Computed values

HfSiO4 (I4_1/amd), B-Ti pair (B_{Si}–Ti_{Hf}), charge -1, C2v symmetry, local vibrational mode: the 2nd highest of 4, in a phonon gap
functional: r2SCAN
kinetic energy distribution (KED) fraction for the more weakly contributing of 2 O atoms located 1.48 Å from the defect B: 0.02
angle of the mode eigenvector to the crystallographic c axis at the defect's boron atom: 1 degrees

wurtzite BeO (P63mc), interstitial Ta
functional: G0W0@r²SCAN + r²SCAN relaxation energies
remark: a lower state may be missing; spin-orbit coupling matters here, and is left out; less sure for a partly filled d or f shell; an unsure finite-size correction; the host's gap may be too narrow; the guest may have taken a host atom's site; not converged with the cell's size; not checked against measurements
charge-state transition level (+5/+4) referenced to the VBM: 2.98 eV

polar orthorhombic (Pca21) HfO2 with Ag on 6.25% of the cation sites and compensating vacancies on 4.69% of the O sites, cell and ions relaxed to zero stress, single Hf30Ag2O61 SQS cell, single-domain state, 1 along the long axis, 3 along P measured from the fluorite phase
functional: LDA
remark: not checked against measurements
stiffness matrix element C11: 282 GPa
stiffness matrix element C22: 372 GPa
stiffness matrix element C33: 387 GPa
stiffness matrix element C23: 135 GPa
stiffness matrix element C13: 125 GPa
stiffness matrix element C12: 151 GPa

second intermediate in the aqueous cleavage of the Si-Si bond of SiH(OH)2-SiH3 (a cluster model of silicon) by HF with H3O⁺, 3 further explicit waters, etchant at 1 mol/L, its parts already together, associative path; at this point: with the bond broken and a new group on the center
functional: B3LYP-D4/C-PCM
Si-Si bond distance (bond to the leaving group): 4.124 Å
Si–F distance to the incoming group: 1.611 Å
entering group–reaction centre–leaving group bond angle: 151 degrees

SrTiO3 in the amorphous state, reaction Sr-O + NH3 → Sr-NH2 + H-O of one molecule with one Sr-O bond, at one 2.5 Å bond picked as typical, with the attacked Sr bonded to 8 O, and the leaving O to 1 Ti and 4 Sr at angles of 87°, 95°, 104° and 105° to the bond
functional: r²SCAN on r²SCAN+rVV10 geometries
remark: barely checked against measurements; a learned potential made the glass; other bonds change too; probably about 0.2 eV too low, to judge by coupled cluster on molecules; the search is unsure in glasses with a metal; the attacked bond doesn't fully break
barrier height ΔE‡ relative to the infinitely separated molecule and glass: 2.06 eV

wurtzite GaN, Fe-Li pair (Fe_{Ga}–Li_{Ga}), charge 0, spin 5/2, about C1 symmetry, nucleus: Li with 4 N at 1.93 to 2.30 Å, part of the defect, 3.17 Å from the atom with the most spin
functional: DD-PBE0 on HSE06 geometries
remark: the ground state is unsure; may be spin-contaminated
isotropic hyperfine constant a(⁷Li): -0.65 MHz
anisotropic ⁷Li hyperfine constant b (A∥ = a + 2b): -0.69 MHz
local spin population from Voronoi analysis: 0.017 electrons

decomposition of surface-bound Al(CH2CHCH2)I to surface-bound AlI and CH2CHCH2 on aluminum-terminated Ni2Al3(10-11)
functional: rev-vdW-DF2
remark: this method missed its lab check
intrinsic activation energy of the surface step, from the adsorbed reactant: 0.77 eV

bixbyite In2O3 (Ia-3), Zn on In's site next to a vacancy of In, on the In site with 6 O neighbours at a mean 2.18 Å and the In site with 6 O neighbours at a mean 2.19 Å, net spin 4 μB at charge +2 and 3 μB at charge +1
functional: HSE06
remark: the same atoms are lower as another defect; the spin is unsure; the host also self-traps holes; such energies were too low in their lab check
vertical photoionisation energy for hole release from charge state +2: 1.51 eV

low-density amorphous InGaZnO4 (5.53 g/cm³), O atom (of a hydroxyl; neighbours Ga at 1.88 Å (which has 4 O), Zn at 2.00 Å (3 O); H at 0.983 Å; 0.98 Å from the defect) at two interstitial H from a split H2 (charge 0; as one H on metal and a hydroxyl; the metals nearest to either H are Zn at 1.7 Å, Zn at 1.7 Å, Zn at 2.3 Å, Ga at 2.4 Å and Ga at 2.6 Å)
functional: r²SCAN ΔSCF
remark: a learned potential made the glass
E_B(O 1s) − ⟨E_B(O 1s, defect-free film)⟩: 1.12 eV

[Bi(NO3)(H2O)7]²⁺ + NO3⁻ = [Bi(NO3)2(H2O)4]⁺ + 3 H2O (aqueous), ligand, in any protonation state: nitrate
functional: r²SCAN-D4/SMD//B3LYP-D4 with no outer waters
remark: the same calculation in ωB97M-V/SMD missed its lab check; the method's mean absolute error on like measurements is 10.1 log units
lg K for complex formation at 25 °C: 2.7

reaction Cu(hfac)2(g) + 16 O3(g) + 5 H2(g) → Cu(s) + 10 CO2(g) + 16 O2(g) + 12 HF(g), hfac: hexafluoroacetylacetonate
functional: ωB97M(2) with measured sublimation enthalpies
remark: the same calculation in ωB97M-V missed its lab check
reaction enthalpy ΔH at T = 298 K: -71.20 eV

Si2N2O (Cmc21), N on O's site next to N on O's site, charge +2, atom: O with 2 Si at 1.63 Å, 3.3 Å from the defect
functional: HSE06 ΔSCF on r²SCAN geometries
remark: such values missed their lab check
O 1s XPS chemical shift relative to the defect-free host: 1.19 eV

gas-phase protonolysis TS for SiF2(NH2)2 + NH3 → SiF(NH2)3 + HF, on the singlet potential energy surface
functional: ωB97X-D3(BJ)
unsigned imaginary frequency ν_i: 617 cm^-1
Hirshfeld partial charge summed over the first reactant's atoms: -0.21 e

zinc-blende GaP (F-43m), Tc on Ga's site, in its lowest form at each charge
functional: r2SCAN
remark: not checked against measurements
isotropic elastic dipole in charge state +1 with the Fermi level at the VBM (positive for lattice expansion): 0.1 eV

clean Rh(111), C atom (bonded to N and 3 C) of intact adsorbed tBuNH2, adsorbate coverage of 1.01 per nm²
functional: r²SCAN+rVV10
d_C-N: 1.50 Å
shortest C-C bond distance: 1.52 Å
maximum bond distance r_max(C–C): 1.53 Å
vertical offset Δz from the highest non-H atom of the pre-adsorption surface: 3.3 Å

Mo (Im-3m), randomly distributed substitutional Ar on Mo sites, c = 6.0/100 per lattice site
functional: PBEsol
rms displacement u_rms of atoms from their lattice sites: 0.12 Å
peak principal strain w.r.t. the perfect crystal of equal volume, any cell, error up to 2 percentage points: 0.5 %

β-Si3N4(0001) with 6.0 Si-H and 6.0 NH per nm², etch step (*N)2(*NH)SiH + HF(g) + HF(g) → (*N)2SiHF···*NH2 + HF(g) (HF adding across the Si-N back bond (to *NH), with a second HF as the proton's relay), 1.50 nm² cell
functional: HSE06-D3(BJ)//r²SCAN+rVV10 with a ωB97M-V cluster correction
remark: r2SCAN+rVV10 missed its lab check on barriers
intrinsic activation barrier (referenced to the adsorbed reactants): 0.57 eV
relative TS energy (separated reactants = 0): -0.29 eV
E_a,rev (from adsorbed products): 0.15 eV
overall activation energy (maximum energy rise from any state to any later state, desorption included): 0.91 eV

the reaction HCl* + O* → OH* + Cl* on Si-terminated PtSi(011) (axes b < a < c)
functional: rev-vdW-DF2
remark: the surface itself rearranges
transition-state Cl–H bond length for the bond being broken: 1.51 Å
H···O distance in the TS geometry (bond making): 1.29 Å
magnitude of the imaginary vibrational wavenumber at the saddle point, slab kept rigid: 739 cm^-1
Bader charge on the adsorbate in the transition state (net): -1.53 e
zero-point energy contribution to the forward activation barrier: -0.04 eV

clean Al(111), Cl atom (bonded to Ta; Cl-Ta 2.37 Å) of intact adsorbed TaCl5, adsorbate coverage of 0.91 per nm²
functional: RPBE ΔSCF on r²SCAN+rVV10 geometries
remark: not checked against measurements; a charge-transfer final state, so the main line may lie higher
ΔE_B(Cl 2p3/2) + Φ(adsorbate-free surface), relative to the average over 5 Cl bonded to Ta in gaseous TaCl5: -4.39 eV

hexagonal La2O3 (P-3m1), F on O's site next to Si on La's site, charge +1, spin 1/2, on the O site with 6 La at a mean 2.73 Å, about C1 symmetry, nucleus: La with 6 O at 2.33 to 2.83 Å and 1 F at 2.73 Å, with the most spin
functional: r²SCAN on HSE06 geometries
remark: hardly checked against measurements for such a metal; this charge is never the stable one; the cell is far too small for this state; the orbital term is left out, and may be large; the isotropic part lacks core polarization
isotropic part of the ¹³⁹La hyperfine tensor: 75.8 MHz
anisotropic HF constant b of ¹³⁹La (defined by A∥ = a + 2b): 11.0 MHz

rutile SnO2 (P4_2/mnm), P substitutional on O (P_{O}), q = +3, P relaxed into a vacancy–P_i-like complex, phonon–electron scattering omitted, n_def = 1 × 10^20 cm^-3
functional: HSE06 (partly with r²SCAN force constants) + T-matrix and Boltzmann transport
remark: the same calculation in r2SCAN missed its lab check on dopants that give free carriers; the defect's scattering is probably a little low
300 K lattice thermal conductivity k_⊥c: 18.4 W/(m·K)
lattice thermal conductivity along the c axis at room temperature: 26.3 W/(m·K)

Si(100)-(2×1):H with one H bonded to each Si of every dimer, band of the Hf-O stretch of O bonded to C and Hf (one mode per cell) at the reacting site after the step Si-H* + Hf(MeCp)2Me(OMe) → Si-Hf(MeCp)2(OMe)* + CH4, computational cell 1.2 nm² in area
functional: PBEsol
remark: not checked against measurements; the product may have lower forms
per-cell infrared absorption intensity for light polarized normal to the surface: 0.0 km/mol

hydroxylated α-Al2O3(0001) surface with 15.3 bridging OH groups per nm², C atom (in a molecule with no bond to the surface; bonded to 3 H and Si; one of 3 alike) of intact adsorbed SiMe3(OEt), adsorbate coverage of 0.73 per nm²
functional: PBEsol ΔSCF on r²SCAN+rVV10 geometries
remark: not checked against measurements
core-level C 1s binding-energy shift (relative to C bonded to 3 H and Si in gaseous SiMe3(OEt)): -0.82 eV

MgZnO2 (Pmc2_1), Ba substitutional on Zn (Ba_{Zn}), ordered alloy
functional: DD-RSH-CAM
0–0 transition energy for electron capture starting from charge state +1: 4.01 eV
relaxation energy E_rel (electron capture, initial charge +1): 1.21 eV
⟨ħω⟩ (e⁻ capture, initial q = +1): 51 meV
S (Huang–Rhys, lower bound) for e⁻ capture at q = +1: 23.5
classical barrier for nonradiative electron capture in the +1 charge state: 1.62 eV
E_em (radiative e⁻ capture, initial charge +1): 2.80 eV

polar orthorhombic (Pca21) HfO2 with Sc on 6.25% of the cation sites and H on 3.12% of the anion sites, cell and ions relaxed to zero stress, single Hf30Sc2O62H2 SQS cell, single-domain state, 1 along the long axis, 3 along P measured from the fluorite phase
functional: PBEsol
remark: not checked against measurements
piezoelectric stress coefficient e33: -1.21 C m⁻²
piezoelectric stress coefficient e31: -1.44 C m⁻²
piezoelectric stress coefficient e32: -1.36 C m⁻²
piezoelectric stress coefficient e15: -0.22 C m⁻²
piezoelectric stress coefficient e24: 0.59 C m⁻²

gaseous SnH3(NiPr2), name: (diisopropylamido)trihydridotin
functional: binary-encounter-Bethe (BEB) theory on G0W0 levels//ωB97X-D3(BJ)
remark: not checked against measurements
total electron-impact ionization cross section Q_ion(50 eV): 24.5 Å²
total electron-impact ionization cross section Q_ion(70 eV): 25.6 Å²
total electron-impact ionization cross section Q_ion(100 eV): 24.5 Å²
total electron-impact ionization cross section Q_ion(200 eV): 19.0 Å²
total electron-impact ionization cross section Q_ion(500 eV): 10.9 Å²
total electron-impact ionization cross section Q_ion(1000 eV): 6.57 Å²

1 ML H(fcc)/Ru(0001), surface Ru atom (bonded to 4 H and 9 Ru, and to Si of the adsorbate; 0.3 Å above the adsorbate-free surface's top heavy atom; one of 2 alike) beside intact adsorbed SiH3(NMe2), adsorbate coverage of 0.99 per nm²
functional: r²SCAN+rVV10
min. Ru-H bond distance: 1.66 Å
maximum Ru–H bond length: 1.94 Å
shortest Ru-Ru bond distance: 2.70 Å
maximum bond distance r_max(Ru–Ru): 2.87 Å
ruthenium–silicon bond distance to the adsorbate: 2.37 Å

amorphous In-Ga-Zn oxide (In:Ga:Zn = 4:1:1), O atom (bonded to 2 In and 1 Zn; 2.88 Å from the defect) at an O vacancy holding two H (charge 0; as two H on metals; the missing O was bonded to 4 In; nearest metals In at 2.1 Å, In at 2.2 Å, In at 2.3 Å, In at 2.4 Å and Ga at 3.2 Å)
functional: LAK on r²SCAN geometries
remark: such values missed their lab check; a learned potential made the glass
C_Q(¹⁷O): 3.71 MHz

Ni3Sn4 (C2/m)
functional: LAK
remark: not checked against measurements
ρ_xx λ along a in the constant-mean-free-path approximation: 21.7 ×10⁻¹⁶ Ω m²
ρ_yy λ along b in the constant-mean-free-path approximation: 10.5 ×10⁻¹⁶ Ω m²
zz component of resistivity times mean free path, constant-mean-free-path approximation: 17.0 ×10⁻¹⁶ Ω m²
ρ·λ figure of merit, xz component (constant mean free path): 4.75 ×10⁻¹⁶ Ω m²
ρλ averaged over directions at constant λ: 14.5 ×10⁻¹⁶ Ω m²

lone O ad-atom on Zn(0001)
functional: r²SCAN+rVV10
shortest adatom–Zn bond length at the global-minimum site: 1.88 Å
height h at the preferred adsorption site, above the top atom of the clean surface: 1.15 Å
Bader partial charge at the energetically preferred site: -1.21 e
size of the adatom's Hirshfeld spin moment at its lowest-energy binding site: 0.00 Bohr magnetons
ΔE(hcp − fcc): -0.223 eV

hydroxylated (0001) surface of wurtzite ZnO with 5.6 bridging OH groups per nm², surface Zn atom (bonded to 5 O, and to Cl of the adsorbate; 0.9 Å below the adsorbate-free surface's top heavy atom) beside intact adsorbed AlCl3, adsorbate coverage of 0.92 per nm²
functional: r²SCAN ΔSCF on r²SCAN+rVV10 geometries
remark: its lab check passed, but had no case like this; the slab has an unscreened polarization field; partly dissociated, with a bond stretched by over 18%; at best metastable, as a reacted form is lower; a bond of the surface opens
Zn 2p3/2 XPS shift due to final-state effects, measured from the substrate's own peak: 0.42 eV

AlN (P63mc) with O on 2.78% of the N sites (1.3×10²¹ cm⁻³), periodic array of neutral dopants, at the undoped r2SCAN lattice
functional: r2SCAN
remark: the same calculation in HSE06 missed its lab check
spin-orbit correction to the optical effective mass m*_opt in a rigid-band model of the pristine host at equal electron density: 0.0 %